First-principles data

- Ga8P7Sb [I-42m]: GGA-PBEsol hole conductivity effective mass (directional harmonic mean) 0.193 m_0
- Cu3 Mn2 Zr1 [P4/mmm]: GGA-PBEsol mass density 7.889 g/cm³, average nearest-neighbour interatomic distance 2.567 Å, unit cell dimension a 2.998 Å, unit-cell parameter c 9.175 Å, average Cu-site bond length (first coordination sphere) 2.743 Å
- C7H11NO5 [P-1], +2% uniaxial strain along [010]: rVV10 strain energy 0.121 meV per atom, axial stress under uniaxial loading (tensile positive) 0.253 GPa
- C28H16N2 [C2/c], at 3 GPa: r²SCAN+D3(BJ) (remark: without LO-TO splitting) highest Γ-point phonon frequency 3263 1/cm